First-principles data

We ran DFT-PBEsol on FeCuC5N6O (I4mm) and found that its maximum local spin moment is 0.627 μB and its median optical transition energy is 6.672 eV.

Experiment gives PbSe (Fm-3m) an electron mass of 0.3 m_e (density-of-states). When PbSe (Cmcm) is calculated with rev-vdW-DF2, the effective mass of electrons is 0.12 m_e.